{"compound": "amorphous indium zinc oxide with an atomic In:Zn ratio of 1:3", "system": "random atom, pristine", "method": "r2SCAN ΔSCF", "remark": "not checked against measurements; a learned potential made the glass", "In 3d BE shift vs. the defect-free film's In mean (average of 14 sites) [eV]": 0.02, "In 3d chemical shift with respect to the average In 3d binding energy in the defect-free film, lowest of 14 sites [eV]": -0.28, "maximum ΔEB(In 3d) over 14 sites, referenced to the mean for In in the defect-free film [eV]": 0.42, "1σ scatter in ΔEB(In 3d) over 14 sites [eV]": 0.19, "mean shift in In 3d core-electron binding energy (ΔCEBE) across the 5 sites whose first coordination shell is 5 O, measured from the In average in the defect-free film [eV]": -0.03, "mean shift in In 3d core-electron binding energy (ΔCEBE) across the 9 sites whose first coordination shell is 6 O, measured from the In average in the defect-free film [eV]": 0.05}
{"compound": "amorphous phase of In-Ga-Zn-O with 2:3:1 cation stoichiometry", "system": "In atom (neighbours O at 2.05, 2.05, 2.14, 2.27 and 2.50 Å; nearest metal Ga at 3.12 Å; 2.28 Å from the defect) at an O vacancy (charge +2; the missing O was bonded to 2 In, 1 Ga and 1 Zn; nearest metals In at 2.3 Å, In at 2.6 Å, Zn at 2.7 Å, Ga at 2.7 Å and In at 3.4 Å)", "method": "r2SCAN ΔSCF", "remark": "not checked against measurements; a learned potential made the glass; without the cell's charged background, about 0.2 eV higher per unit of positive charge", "core-electron binding energy shift ΔCEBE of In 3d from the In mean in the defect-free film [eV]": 0.95}
{"compound": "a-SiO2 on a-InGaZnO4", "system": "In atom (bonded to 4 O at 1.99 to 2.42 Å and 1 N at 2.17 Å; bonded to the added N; 0.5 Å into the amorphous SiO2 from the interface) at an O vacancy with added N (charge -1; at the interface) in a stack", "method": "PBEsol ΔSCF on HSE06 geometries", "remark": "atoms' shifts narrowly missed their lab check; one small model of the interface; includes a wider rearrangement of the stack", "In 3d core-level shift relative to the same atom in the defect-free structure [eV]": -0.03, "ΔEB^initial(In 3d) vs. the same atom without the defect [eV]": 0.06, "final-state contribution to the In 3d core-level shift relative to the same atom without the defect [eV]": -0.09}
{"compound": "amorphous phase of In-Ga-Zn-O with 3:1:1 cation stoichiometry", "system": "In atom (with a share of the trapped electrons; neighbours O at 2.03, 2.10, 2.26 and 2.52 Å; nearest metal In at 2.85 Å; 1.89 Å from the defect) at an O vacancy (charge 0; the missing O was bonded to 4 In; nearest metals In at 1.8 Å, In at 1.9 Å, In at 2.3 Å, In at 2.8 Å and Zn at 3.8 Å)", "method": "r2SCAN ΔSCF", "remark": "not checked against measurements; a learned potential made the glass; the structure isn't a minimum in HSE06; includes a lasting rearrangement of the glass", "core-electron binding energy shift ΔCEBE of In 3d from the In mean in the defect-free film [eV]": -0.18}
{"compound": "amorphous indium gallium oxide with an atomic In:Ga ratio of 2:1", "system": "In atom (with a share of the trapped electrons; neighbours O at 2.10, 2.17, 2.27 and 2.37 Å; nearest metal In at 2.97 Å; 1.59 Å from the defect) at an O vacancy with one H 4.1 Å away (charge -1; as H on metal; the missing O was bonded to 1 In and 2 Ga; the metals nearest to the vacant site are In at 1.6 Å, In at 1.6 Å, In at 2.9 Å, In at 3.2 Å and Ga at 3.5 Å)", "method": "r2SCAN ΔSCF", "remark": "not checked against measurements; a learned potential made the glass; metals trap two of the electrons, and in HSE06 such forms are almost never as stable as charge +1; without the cell's charged background, about 0.2 eV higher per unit of positive charge", "core-electron binding energy shift ΔCEBE of In 3d from the In mean in the defect-free film [eV]": -0.31}
{"compound": "amorphous indium gallium oxide with an atomic In:Ga ratio of 3:1", "system": "In atom (neighbours O at 2.11, 2.14, 2.20, 2.21 and 2.39 Å; H at 1.85 Å; nearest metal Ga at 3.23 Å; 1.85 Å from the defect) at an O vacancy holding two H (charge 0; as two H on metals; the missing O was bonded to 3 In and 1 Ga; nearest metals Ga at 2.1 Å, In at 2.2 Å, In at 2.2 Å, In at 2.3 Å and In at 3.6 Å)", "method": "r2SCAN ΔSCF", "remark": "not checked against measurements; a learned potential made the glass", "core-electron binding energy shift ΔCEBE of In 3d from the In mean in the defect-free film [eV]": -0.35}
{"compound": "amorphous phase of In-Ga-Zn-O with 1:4:1 cation stoichiometry", "system": "In atom (with a share of the trapped electrons; neighbours O at 2.15, 2.16, 2.23 and 2.32 Å; nearest metal Ga at 2.97 Å; 1.83 Å from the defect) at an O vacancy (charge 0; the missing O was bonded to 1 In and 2 Ga; nearest metals Ga at 1.8 Å, In at 1.8 Å, Ga at 2.6 Å, Ga at 3.3 Å and Ga at 3.3 Å)", "method": "HSE06 ΔSCF on r2SCAN geometries", "remark": "not checked against measurements; a learned potential made the glass", "core-electron binding energy shift ΔCEBE of In 3d from the In mean in the defect-free film [eV]": -0.59}
{"compound": "amorphous In-Ga-Zn oxide (In:Ga:Zn = 2:1:3)", "system": "In atom (neighbours O at 2.04, 2.15, 2.22 and 2.24 Å; H at 1.78 Å; nearest metal Ga at 3.07 Å; 1.78 Å from the defect) at an O vacancy holding one H (charge -1; as H on metal; the missing O was bonded to 2 In and 1 Ga; nearest metals In at 1.9 Å, Ga at 1.9 Å, In at 2.4 Å, Zn at 2.6 Å and Zn at 3.3 Å)", "method": "LAK ΔSCF on r2SCAN geometries", "remark": "not checked against measurements; a learned potential made the glass; it may ionize in a larger cell; metals trap two of the electrons, and in HSE06 such forms are almost never as stable as charge +1; without the cell's charged background, about 0.2 eV higher per unit of positive charge", "core-electron binding energy shift ΔCEBE of In 3d from the In mean in the defect-free film [eV]": -0.40}
{"compound": "amorphous indium zinc oxide with an atomic In:Zn ratio of 1:5", "system": "In atom (with a share of the trapped electrons; neighbours O at 2.14, 2.17, 2.22 and 2.37 Å; nearest metal Zn at 2.55 Å; 3.0 Å from the defect) at an O vacancy holding one H (charge -1; as H on metal; the missing O was bonded to 4 Zn; nearest metals Zn at 1.9 Å, Zn at 1.9 Å, Zn at 2.0 Å, Zn at 2.5 Å and In at 3.0 Å)", "method": "LAK ΔSCF on r2SCAN geometries", "remark": "not checked against measurements; a learned potential made the glass; it may ionize in a larger cell; metals trap two of the electrons, and in HSE06 such forms are almost never as stable as charge +1; without the cell's charged background, about 0.2 eV higher per unit of positive charge", "core-electron binding energy shift ΔCEBE of In 3d from the In mean in the defect-free film [eV]": -0.60}
{"compound": "a-Al2O3 on a-In3GaZn2O8", "system": "In atom (bonded to 4 O at 2.06 to 2.22 Å and 1 N at 2.16 Å; bonded to the added N; 6.4 Å into the amorphous In3GaZn2O8 from the interface) at an O vacancy with added N (charge -1; 6.8 Å into the amorphous In3GaZn2O8 from the interface) in a stack", "method": "HSE06 ΔSCF", "remark": "atoms' shifts narrowly missed their lab check; one small model of the interface; includes a wider rearrangement of the stack", "In 3d XPS peak shift toward higher binding energy from the average position inside the amorphous In3GaZn2O8 before the defect is introduced [eV]": -0.65}
{"compound": "amorphous phase of In-Ga-Zn-O with 5:1:6 cation stoichiometry", "system": "In atom (neighbours O at 2.13, 2.13, 2.16, 2.19, 2.23 and 2.24 Å; nearest metal Zn at 2.95 Å), defect-free quenched configuration #6", "method": "LAK ΔSCF on r2SCAN geometries", "remark": "not checked against measurements; a learned potential made the glass", "core-electron binding energy shift ΔCEBE of In 3d from the In mean in the defect-free film [eV]": -0.34}
{"compound": "non-crystalline In2O3", "system": "metal with a share of the trapped electrons at interstitial H (charge -1; with two electrons trapped on metals)", "method": "LAK ΔSCF on r2SCAN geometries", "remark": "not checked against measurements; a learned potential made the glass; without the cell's charged background, about 0.2 eV higher per unit of positive charge; most sites may ionize in a larger cell; some sites aren't minima in HSE06; most sites include a lasting rearrangement of the glass; most sites are probably less stable than at charge +1", "avg. ΔBE(In 3d) (63 In sites, vs. mean In BE of the defect-free film) [eV]": -0.32, "minimum In 3d core-level shift (CLS) across 63 In sites, referenced to the mean In binding energy in the defect-free film [eV]": -0.84, "In 3d core-level binding energy shift relative to the In average in the defect-free film (maximum over 63 sites where the atom is In) [eV]": 0.16, "mean shift in In 3d core-electron binding energy (ΔCEBE) across the 10 sites whose first coordination shell is 3 O, measured from the In average in the defect-free film [eV]": -0.19, "mean shift in In 3d core-electron binding energy (ΔCEBE) across the 41 sites whose first coordination shell is 4 O, measured from the In average in the defect-free film [eV]": -0.34, "mean shift in In 3d core-electron binding energy (ΔCEBE) across the 12 sites whose first coordination shell is 5 O, measured from the In average in the defect-free film [eV]": -0.36}
{"compound": "amorphous indium zinc oxide with an atomic In:Zn ratio of 2:1", "system": "In atom (with a share of the trapped electrons; neighbours O at 2.06, 2.14 and 2.16 Å; nearest metal Zn at 2.99 Å; 1.23 Å from the defect) at an O vacancy (charge 0; the missing O was bonded to 3 In and 1 Zn; nearest metals In at 1.2 Å, In at 2.2 Å, In at 2.4 Å, Zn at 2.6 Å and In at 3.6 Å)", "method": "LAK ΔSCF on r2SCAN geometries", "remark": "not checked against measurements; a learned potential made the glass; it may ionize in a larger cell", "core-electron binding energy shift ΔCEBE of In 3d from the In mean in the defect-free film [eV]": -0.57}
{"compound": "amorphous phase of In-Ga-Zn-O with 10:1:1 cation stoichiometry", "system": "In atom (with a share of the trapped electrons; neighbours O at 2.14, 2.24, 2.24, 2.32 and 2.35 Å; nearest metal In at 2.93 Å; 2.67 Å from the defect) at interstitial H (charge -1; as a hydroxyl; nearest metals In at 2.5 Å, In at 2.7 Å, In at 2.8 Å, Ga at 2.8 Å and Ga at 2.9 Å)", "method": "HSE06 ΔSCF on r2SCAN geometries", "remark": "not checked against measurements; a learned potential made the glass; it may ionize in a larger cell; metals trap two of the electrons, and in HSE06 such forms are almost never as stable as charge +1; without the cell's charged background, about 0.2 eV higher per unit of positive charge", "core-electron binding energy shift ΔCEBE of In 3d from the In mean in the defect-free film [eV]": -0.59}
{"compound": "amorphous indium zinc oxide with an atomic In:Zn ratio of 5:1", "system": "In atom (neighbours O at 2.10, 2.15, 2.21 and 2.25 Å; H at 1.83 Å; nearest metal In at 3.53 Å; 1.83 Å from the defect) at an O vacancy holding two H (charge 0; as two H on metals; the missing O was bonded to 3 In; nearest metals In at 2.0 Å, In at 2.1 Å, In at 2.2 Å, In at 3.3 Å and Zn at 3.3 Å)", "method": "LAK ΔSCF on r2SCAN geometries", "remark": "not checked against measurements; a learned potential made the glass", "core-electron binding energy shift ΔCEBE of In 3d from the In mean in the defect-free film [eV]": 0.08}
{"compound": "amorphous phase of In-Ga-Zn-O with 3:2:1 cation stoichiometry", "system": "In atom (with a share of the trapped electrons; neighbours O at 2.16, 2.17, 2.21, 2.22 and 2.28 Å; nearest metal In at 2.92 Å; 4.47 Å from the defect) at interstitial H (charge -1; as a hydroxyl; nearest metals Ga at 2.3 Å, Ga at 2.5 Å, In at 2.6 Å, In at 3.1 Å and In at 3.2 Å)", "method": "r2SCAN ΔSCF", "remark": "not checked against measurements; a learned potential made the glass; metals trap two of the electrons, and in HSE06 such forms are almost never as stable as charge +1; includes a lasting rearrangement of the glass; without the cell's charged background, about 0.2 eV higher per unit of positive charge", "core-electron binding energy shift ΔCEBE of In 3d from the In mean in the defect-free film [eV]": -0.35}